{"compound": "reaction Ru(acac)2(CO)2* → Ru(acac)2(CO)* + CO* on Ru(0001) predosed with 5.0 O per nm²", "system": "1.59 nm² cell, acac: acetylacetonate", "method": "optB88-vdW//rev-vdW-DF2", "remark": "the same calculation in rev-vdW-DF2 missed its lab check on clean surfaces' barriers; any barrier to entering the layer is left out", "transition-state energy relative to the gas-phase reactant [eV]": -2.26}
{"compound": "reaction MoH2Cp2* → MoHCp2* + H* on Mo(110)", "method": "rev-vdW-DF2", "remark": "this method missed its lab check; it probably has a faster way to split", "transition-state energy relative to the gas-phase reactant [eV]": -4.50}
{"compound": "reaction Ir(C2H4)2(acac)* → Ir(C2H4)(acac)* + C2H4* on Ir(111) precovered with 5.6 CO per nm²", "system": "1.61 nm² cell, acac: acetylacetonate", "method": "RPBE//rev-vdW-DF2", "transition-state energy relative to the gas-phase reactant [eV]": 2.90}
{"compound": "the reaction Rh(acac)(cod)* → Rh(CH3C(O)CHC(CH2)O)(cod)* + H* on Rh(211) precovered with 11.2 H per nm²", "system": "1.78 nm² cell, acac: acetylacetonate, cod: 1,5-cyclooctadiene", "method": "r2SCAN+rVV10//rev-vdW-DF2", "remark": "the same calculation in rev-vdW-DF2 missed its lab check on clean surfaces' barriers; any barrier to entering the layer is left out; the slab's lower magnetic state isn't used", "transition-state energy relative to the gas-phase reactant [eV]": -2.47}